First-principles data

Within SevenNet-l3i5+D3(BJ) (machine-learned potential), Hf2N2O (space group No. 3) is found to have an energy difference ΔE with respect to the P2/c ordered configuration of -0.803 meV/atom.